Relaxed structures from a DFT study of the Cd vacancy at the Te core of the 30° Shockley partial in CdTe (F-43m)

They can include metastable forms and reference structures, such as a clean host or a free molecule. Learned potentials proposed many of the starting structures, and made any amorphous part.

The defect in the dipole's cell (Cd287Te288, charge -1), relaxed in r2SCAN:
575
Lattice="24.8616 -22.7179 1.0841 23.4425 22.7179 -1.3517 0 0 18.5481" pbc="T T T"
Cd 33.18 11.867 -0.655
Cd 17.101 11.748 -0.566
Te 17.135 14.611 -0.558
Te 27.881 7.078 -0.463
Cd 22.434 7.938 -0.464
Cd 30.534 8.053 -0.532
Te 22.467 10.798 -0.498
Te 30.522 10.882 -0.548
Cd 25.137 11.77 -0.492
Te 25.177 14.617 -0.462
Cd 19.826 15.541 -0.476
Cd 27.85 15.596 -0.498
Cd 27.939 4.243 -0.37
Te 19.894 18.394 -0.39
Te 27.911 18.434 -0.41
Cd 22.586 19.359 -0.369
Cd 25.498 0.45 -0.157
Te 30.88 -0.511 -0.141
Cd 33.491 0.51 -0.135
Te 20.356 -4.267 0.14
Cd 31.104 -3.351 0.1
Cd 23 -3.305 0.06
Te 36.63 -4.213 0.198
Cd 36.609 -7.097 0.312
Te 17.779 -8.049 0.354
Cd 12.431 -7.104 0.645
Cd 39.341 -3.394 0.603
Cd 15.098 -3.278 0.708
Te 9.746 -8.03 0.757
Te 12.438 -4.286 0.778
Cd 7.144 -3.294 0.875
Te 39.602 -0.514 0.909
Te 47.602 -0.512 0.853
Cd 44.952 0.455 0.918
Te 7.274 -0.455 0.973
Cd 4.62 0.495 1.068
Cd 12.514 0.474 1.165
Te 4.867 3.325 1.316
Cd 7.576 4.264 1.321
Cd 39.955 4.368 1.325
Te 12.977 3.284 1.438
Te 7.65 7.11 1.42
Te 39.929 7.172 1.415
Cd 10.361 8.006 1.521
Te 15.109 -0.543 1.64
Cd 37.24 0.751 1.565
Te 37.253 3.509 1.634
Cd 15.796 4.042 1.611
Cd 34.53 8.114 1.632
Cd 13.077 11.784 1.624
Te 15.734 6.943 1.694
Te 34.525 10.926 1.655
Te 31.893 7.107 1.784
Cd 18.411 7.909 1.778
Te 18.436 10.779 1.753
Te 26.494 10.839 1.825
Cd 21.114 11.735 1.814
Cd 29.16 11.807 1.775
Te 21.158 14.591 1.841
Te 29.172 14.64 1.816
Te 21.222 3.229 1.861
Cd 23.864 4.194 1.934
Cd 31.929 4.283 1.863
Te 23.837 7.043 1.855
Cd 26.5 7.999 1.85
Cd 23.837 15.558 1.858
Te 23.904 18.404 1.945
Cd 26.584 19.39 1.916
Te 18.879 -0.547 2.042
Te 29.304 3.285 1.954
Te 26.874 -0.498 2.174
Te 34.875 -0.508 2.196
Cd 21.477 0.379 2.173
Cd 29.518 0.458 2.162
Cd 24.4 -18.455 2.442
Te 24.385 -4.266 2.382
Te 32.499 -4.266 2.433
Cd 27.048 -3.329 2.368
Te 21.717 -19.433 2.517
Te 24.472 -15.619 2.534
Cd 27.157 -14.662 2.493
Te 27.178 -11.822 2.525
Cd 29.864 -10.886 2.529
Te 29.853 -8.039 2.491
Cd 24.459 -7.092 2.492
Cd 32.541 -7.126 2.539
Cd 35.192 -3.377 2.482
Cd 19.163 -3.248 2.542
Cd 19.177 -14.629 2.629
Te 35.243 -11.849 2.602
Cd 21.827 -10.871 2.58
Te 37.953 -8.06 2.646
Te 21.791 -8.048 2.56
Te 19.147 -11.813 2.678
Cd 16.47 -7.269 2.739
Cd 40.653 -7.17 2.842
Te 16.569 -4.473 2.78
Cd 13.768 -10.885 2.869
Te 13.76 -8.074 2.945
Te 40.71 -4.302 2.921
Cd 43.423 -3.382 3.015
Cd 8.399 -7.109 3.085
Cd 11.099 -3.342 3.101
Te 8.42 -4.285 3.185
Te 43.604 -0.53 3.227
Cd 40.989 0.501 3.236
Te 11.04 -0.517 3.332
Te 3.285 -0.484 3.385
Cd 0.631 0.468 3.447
Cd 8.445 0.537 3.367
Te 41.185 3.308 3.628
Te 8.898 3.335 3.654
Cd 11.661 4.184 3.776
Cd 38.586 8.098 3.751
Te 11.687 7.043 3.851
Te 35.898 7.203 3.941
Te 14.409 10.796 3.948
Cd 35.855 4.405 3.968
Cd 14.405 7.916 3.998
Cd 33.173 11.849 3.985
Te 17.179 3.162 4.054
Te 19.793 7.007 4.115
Cd 30.53 8.044 4.105
Te 22.469 10.811 4.138
Te 30.513 10.872 4.089
Cd 17.096 11.731 4.065
Cd 25.141 11.771 4.145
Te 17.131 14.596 4.077
Cd 27.84 15.587 4.143
Te 33.284 3.314 4.19
Cd 19.843 4.145 4.158
Te 27.876 7.074 4.17
Cd 22.463 7.959 4.168
Te 25.168 14.615 4.176
Cd 19.821 15.533 4.159
Te 19.89 18.387 4.247
Te 27.886 18.423 4.228
Te 25.286 3.284 4.265
Cd 27.936 4.24 4.26
Cd 22.581 19.357 4.27
Te 15.05 -0.715 4.431
Cd 17.789 0.364 4.421
Te 22.901 -0.506 4.502
Te 30.877 -0.51 4.498
Cd 25.535 0.46 4.491
Cd 33.49 0.507 4.503
Cd 28.4 -18.445 4.725
Te 28.424 -4.267 4.699
Cd 23.076 -3.323 4.725
Cd 31.101 -3.349 4.736
Te 25.709 -19.415 4.757
Cd 20.428 -18.446 4.844
Te 28.486 -15.604 4.81
Cd 31.184 -14.671 4.829
Cd 25.832 -10.878 4.843
Te 25.808 -8.042 4.815
Cd 28.485 -7.108 4.802
Te 20.439 -4.314 4.842
Te 36.628 -4.217 4.836
Te 20.469 -15.618 4.944
Cd 23.151 -14.659 4.858
Te 23.153 -11.827 4.9
Te 31.211 -11.82 4.851
Cd 33.911 -10.91 4.924
Te 33.916 -8.044 4.867
Cd 20.465 -7.13 4.902
Cd 36.604 -7.102 4.949
Cd 17.822 -10.931 5.038
Cd 15.131 -3.543 5.008
Te 17.813 -8.122 5.072
Te 15.123 -11.809 5.176
Cd 39.34 -3.397 5.241
Cd 12.42 -7.128 5.279
Te 9.736 -8.05 5.391
Te 12.426 -4.316 5.382
Cd 7.12 -3.317 5.519
Te 39.603 -0.516 5.55
Te 47.598 -0.513 5.494
Cd 12.477 0.366 5.624
Cd 44.949 0.457 5.556
Te 7.183 -0.483 5.67
Cd 4.556 0.503 5.743
Te 4.864 3.328 5.958
Cd 7.584 4.257 5.994
Cd 39.953 4.364 5.966
Te 13.06 3.161 6.055
Te 7.653 7.104 6.068
Te 39.929 7.167 6.058
Cd 37.241 0.747 6.206
Cd 10.379 7.96 6.197
Te 37.252 3.505 6.275
Te 15.742 6.933 6.329
Cd 34.533 8.12 6.27
Te 34.534 10.932 6.293
Cd 13.074 11.774 6.253
Cd 15.812 4.038 6.361
Te 31.895 7.11 6.421
Cd 18.416 7.913 6.426
Te 18.435 10.781 6.391
Cd 29.168 11.815 6.413
Te 21.255 3.271 6.525
Cd 31.929 4.287 6.5
Te 23.851 7.055 6.493
Cd 26.516 8.008 6.488
Te 26.502 10.847 6.462
Cd 21.114 11.737 6.454
Te 21.155 14.592 6.479
Te 29.184 14.648 6.451
Cd 23.834 15.556 6.499
Te 29.303 3.289 6.588
Cd 23.918 4.212 6.577
Te 23.899 18.402 6.584
Cd 26.58 19.382 6.56
Te 26.885 -0.497 6.826
Te 34.873 -0.507 6.835
Cd 21.541 0.447 6.794
Cd 29.528 0.464 6.806
Te 18.901 -0.512 6.885
Cd 27.073 -3.328 7.02
Cd 24.393 -18.451 7.081
Cd 27.151 -14.659 7.131
Te 29.848 -8.035 7.128
Cd 24.47 -7.102 7.142
Te 24.412 -4.272 7.057
Te 32.496 -4.263 7.07
Cd 35.19 -3.377 7.117
Cd 19.055 -3.33 7.112
Te 21.711 -19.43 7.159
Te 24.466 -15.616 7.174
Te 35.249 -11.886 7.245
Te 27.171 -11.819 7.164
Cd 21.834 -10.876 7.235
Cd 29.857 -10.883 7.162
Te 21.801 -8.053 7.233
Cd 32.536 -7.122 7.17
Cd 19.181 -14.649 7.285
Te 37.952 -8.069 7.279
Te 19.161 -11.834 7.359
Cd 16.452 -7.14 7.368
Te 16.424 -4.335 7.378
Cd 13.776 -10.864 7.506
Cd 40.652 -7.175 7.476
Te 13.767 -8.052 7.585
Te 40.71 -4.306 7.557
Cd 8.411 -7.09 7.721
Cd 43.423 -3.384 7.652
Cd 11.113 -3.222 7.69
Te 8.454 -4.27 7.809
Te 43.607 -0.532 7.867
Cd 8.685 0.424 7.915
Cd 40.993 0.502 7.876
Te 11.3 -0.468 8.008
Te 3.257 -0.493 8.056
Cd 0.609 0.469 8.099
Te 8.942 3.276 8.282
Te 41.187 3.309 8.27
Cd 11.727 4.005 8.425
Cd 38.589 8.113 8.388
Te 11.718 6.925 8.489
Cd 35.854 4.414 8.606
Te 35.901 7.212 8.58
Cd 14.392 7.915 8.628
Te 14.407 10.794 8.578
Cd 33.181 11.865 8.62
Te 17.207 3.217 8.75
Cd 30.537 8.052 8.744
Te 30.522 10.881 8.726
Cd 17.093 11.734 8.701
Te 17.131 14.599 8.713
Te 33.284 3.319 8.828
Cd 19.872 4.179 8.837
Te 19.812 7.034 8.758
Te 27.883 7.08 8.81
Cd 22.486 7.978 8.808
Te 22.481 10.828 8.775
Cd 25.154 11.785 8.782
Te 25.182 14.628 8.812
Cd 19.821 15.536 8.798
Cd 27.856 15.6 8.776
Te 14.914 -0.601 8.886
Te 25.297 3.289 8.915
Cd 27.948 4.245 8.902
Te 19.893 18.39 8.886
Te 27.917 18.436 8.863
Cd 22.586 19.356 8.913
Te 22.878 -0.491 9.142
Te 30.879 -0.507 9.144
Cd 25.525 0.461 9.13
Cd 33.492 0.512 9.145
Cd 17.485 0.377 9.212
Te 25.705 -19.416 9.392
Cd 28.395 -18.445 9.362
Te 28.481 -15.604 9.445
Cd 28.489 -7.108 9.446
Te 28.432 -4.266 9.353
Cd 23.035 -3.317 9.357
Cd 31.107 -3.346 9.379
Cd 20.429 -18.444 9.492
Cd 23.152 -14.657 9.504
Cd 31.174 -14.66 9.46
Te 31.211 -11.812 9.481
Cd 25.835 -10.878 9.489
Cd 33.909 -10.897 9.541
Te 25.813 -8.042 9.468
Te 33.918 -8.035 9.495
Cd 20.446 -7.083 9.545
Te 20.376 -4.261 9.463
Te 36.629 -4.215 9.47
Te 20.471 -15.615 9.604
Te 23.156 -11.825 9.556
Cd 36.608 -7.099 9.579
Cd 17.811 -10.869 9.675
Te 17.784 -8.053 9.7
Cd 15.077 -3.256 9.698
Te 15.126 -11.792 9.814
Cd 12.426 -7.071 9.911
Cd 39.34 -3.396 9.876
Te 9.75 -8.035 10.025
Te 12.416 -4.268 9.996
Cd 7.152 -3.289 10.139
Te 7.27 -0.455 10.249
Te 39.6 -0.515 10.184
Te 47.602 -0.516 10.152
Cd 44.952 0.45 10.201
Cd 4.627 0.495 10.357
Te 4.88 3.328 10.583
Cd 7.598 4.261 10.576
Cd 39.957 4.38 10.603
Te 7.656 7.11 10.684
Te 39.931 7.184 10.696
Cd 37.244 0.76 10.843
Te 13.137 3.185 10.804
Cd 10.375 7.984 10.756
Te 37.256 3.517 10.912
Cd 34.535 8.131 10.908
Te 34.536 10.944 10.931
Cd 13.077 11.784 10.881
Cd 15.817 4.157 11.041
Te 15.768 7.024 10.969
Te 18.452 10.82 11.029
Cd 31.93 4.291 11.139
Te 23.86 7.068 11.135
Te 31.899 7.116 11.061
Cd 18.451 7.959 11.074
Cd 26.525 8.019 11.129
Te 26.512 10.858 11.1
Cd 21.133 11.761 11.093
Cd 29.178 11.827 11.05
Te 21.17 14.613 11.116
Te 29.196 14.66 11.087
Cd 23.852 15.571 11.136
Cd 13.61 0.326 11.155
Te 21.265 3.291 11.186
Te 29.303 3.292 11.232
Cd 23.927 4.225 11.228
Te 23.925 18.415 11.222
Cd 26.61 19.396 11.194
Cd 21.523 0.463 11.447
Cd 29.512 0.464 11.445
Te 18.878 -0.474 11.539
Te 26.864 -0.491 11.472
Te 34.88 -0.503 11.472
Cd 24.399 -18.457 11.72
Te 24.381 -4.258 11.689
Te 32.504 -4.261 11.709
Cd 27.048 -3.323 11.656
Te 21.718 -19.438 11.796
Te 24.475 -15.622 11.811
Cd 27.158 -14.663 11.771
Te 27.183 -11.823 11.802
Cd 29.866 -10.883 11.801
Te 29.859 -8.037 11.765
Cd 24.454 -7.089 11.781
Cd 32.544 -7.12 11.806
Cd 35.197 -3.373 11.755
Cd 19.033 -3.287 11.782
Cd 19.173 -14.598 11.926
Te 35.249 -11.867 11.857
Cd 21.821 -10.845 11.873
Te 37.954 -8.06 11.912
Te 21.777 -8.019 11.875
Te 19.139 -11.778 12.006
Cd 16.439 -7.076 12.014
Te 16.385 -4.265 12.002
Cd 13.774 -10.845 12.14
Cd 40.655 -7.171 12.113
Te 13.766 -8.031 12.211
Te 40.71 -4.303 12.193
Cd 8.422 -7.075 12.349
Cd 43.423 -3.384 12.29
Cd 11.138 -3.256 12.337
Te 8.463 -4.251 12.444
Te 43.599 -0.532 12.506
Cd 8.6 0.547 12.548
Cd 40.987 0.505 12.509
Te 11.222 -0.443 12.568
Te 3.322 -0.48 12.689
Cd 0.661 0.464 12.735
Te 41.187 3.311 12.903
Te 8.95 3.357 12.903
Cd 11.717 4.21 13.03
Cd 38.593 8.134 13.026
Te 11.7 7.072 13.102
Cd 35.858 4.425 13.243
Te 35.907 7.224 13.217
Te 14.413 10.84 13.218
Cd 14.405 7.969 13.271
Cd 17.106 11.752 13.346
Cd 33.183 11.875 13.259
Te 17.207 3.262 13.396
Te 19.818 7.057 13.404
Cd 30.537 8.057 13.382
Te 22.489 10.839 13.414
Te 30.526 10.888 13.366
Cd 25.162 11.795 13.42
Te 17.138 14.615 13.352
Cd 19.83 15.544 13.436
Cd 27.869 15.612 13.413
Te 33.289 3.324 13.464
Cd 19.871 4.2 13.505
Cd 27.941 4.246 13.545
Te 27.884 7.083 13.451
Cd 22.491 7.99 13.453
Te 25.195 14.638 13.45
Te 19.899 18.397 13.522
Te 27.94 18.449 13.504
Cd 22.592 19.359 13.544
Te 25.291 3.293 13.566
Te 14.986 -0.471 13.674
Te 22.84 -0.478 13.799
Te 30.882 -0.506 13.772
Cd 25.49 0.463 13.779
Cd 33.493 0.516 13.777
Te 25.721 -19.418 14.028
Cd 28.411 -18.45 13.989
Te 28.43 -4.266 13.977
Cd 23.004 -3.302 13.996
Cd 31.105 -3.345 14.012
Cd 17.659 0.453 13.96
Cd 20.43 -18.445 14.12
Te 28.494 -15.609 14.082
Cd 23.156 -14.657 14.133
Cd 31.19 -14.668 14.091
Te 31.218 -11.818 14.118
Cd 25.841 -10.877 14.12
Te 25.817 -8.042 14.091
Te 33.921 -8.036 14.131
Cd 28.493 -7.106 14.077
Te 20.338 -4.224 14.129
Te 36.632 -4.215 14.108
Te 20.476 -15.617 14.219
Te 23.163 -11.826 14.173
Cd 33.915 -10.899 14.169
Cd 36.611 -7.099 14.218
Cd 20.421 -7.045 14.192
Cd 17.793 -10.783 14.325
Cd 15.049 -3.213 14.317
Te 15.128 -11.768 14.45
Te 17.738 -7.958 14.378
Cd 12.431 -7.085 14.543
Cd 39.342 -3.394 14.513
Te 12.425 -4.269 14.64
Te 9.749 -8.022 14.663
Cd 7.177 -3.277 14.778
Te 39.599 -0.513 14.82
Te 47.605 -0.512 14.769
Cd 44.955 0.455 14.828
Te 7.35 -0.44 14.925
Cd 12.644 0.502 14.928
Cd 4.685 0.487 15.011
Te 4.882 3.326 15.222
Cd 7.589 4.265 15.219
Cd 39.955 4.375 15.236
Te 7.658 7.113 15.331
Te 39.931 7.178 15.326
Te 13.054 3.301 15.368
Cd 10.364 8.022 15.416
Cd 37.24 0.756 15.476
Te 37.254 3.513 15.546
Cd 34.54 8.143 15.543
Cd 13.08 11.795 15.532
Te 15.74 7.014 15.599
Te 34.547 10.958 15.567
Cd 15.847 4.136 15.749
Te 31.904 7.121 15.696
Cd 18.426 7.938 15.724
Te 18.447 10.805 15.67
Te 26.509 10.857 15.739
Cd 21.126 11.75 15.733
Cd 29.175 11.83 15.688
Te 29.2 14.665 15.728
Te 21.24 3.273 15.836
Cd 31.933 4.296 15.775
Te 23.852 7.061 15.777
Cd 26.514 8.016 15.768
Te 21.167 14.604 15.754
Cd 23.847 15.565 15.771
Cd 26.599 19.388 15.825
Te 29.309 3.293 15.868
Cd 23.891 4.214 15.875
Te 23.917 18.41 15.857
Te 26.878 -0.495 16.09
Te 34.876 -0.505 16.106
Cd 21.356 0.408 16.074
Cd 29.521 0.466 16.075
Te 24.386 -4.263 16.305
Te 32.502 -4.264 16.342
Cd 27.049 -3.327 16.283
Te 21.721 -19.433 16.428
Cd 24.404 -18.456 16.351
Te 24.477 -15.621 16.442
Cd 27.161 -14.663 16.402
Te 27.183 -11.823 16.435
Cd 29.868 -10.884 16.434
Te 29.858 -8.038 16.4
Cd 24.461 -7.089 16.405
Cd 32.544 -7.124 16.442
Cd 35.195 -3.375 16.391
Cd 19.011 -3.101 16.415
Te 18.713 -0.338 16.414
Cd 19.178 -14.624 16.542
Te 35.246 -11.835 16.504
Cd 21.835 -10.86 16.495
Te 21.793 -8.038 16.478
Te 19.156 -11.806 16.592
Te 37.956 -8.05 16.555
Cd 16.396 -6.886 16.691
Te 16.309 -4.056 16.745
Cd 13.788 -10.823 16.78
Cd 40.658 -7.164 16.752
Te 40.713 -4.297 16.831
Te 13.775 -8.003 16.855
Cd 43.426 -3.379 16.925
Cd 8.427 -7.068 16.994
Cd 11.176 -3.308 17.003
Te 8.481 -4.238 17.095
Te 43.604 -0.528 17.137
Cd 40.99 0.504 17.144
Te 3.295 -0.486 17.295
Te 11.391 -0.477 17.265
Cd 8.724 0.498 17.253
Cd 0.639 0.47 17.358
Te 8.923 3.329 17.547
Te 41.188 3.31 17.537
Cd 11.653 4.224 17.646
Te 11.694 7.082 17.745
Cd 38.589 8.114 17.658
Te 35.902 7.213 17.85
Cd 35.855 4.415 17.877
Cd 14.414 7.951 17.919
Te 14.412 10.826 17.862
Te 17.084 2.948 17.964
Te 19.776 6.956 18.032
Te 33.286 3.318 18.099
Cd 19.651 4.061 18.092
Te 25.294 3.283 18.193
Te 22.863 -0.49 18.381
Cd 28.408 -18.448 18.627
Te 28.427 -4.268 18.61
Te 25.716 -19.414 18.665
Te 28.489 -15.606 18.719
Cd 31.182 -14.662 18.731
Te 25.813 -8.043 18.724
Cd 28.49 -7.109 18.713
Cd 20.431 -18.446 18.754
Cd 23.157 -14.661 18.767
Te 23.162 -11.83 18.807
Te 31.215 -11.813 18.759
Cd 25.839 -10.878 18.754
Cd 33.91 -10.892 18.822
Te 33.919 -8.03 18.774
Cd 20.446 -7.072 18.796
Te 20.475 -15.618 18.851
Cd 17.808 -10.865 18.908
Te 15.125 -11.791 19.08
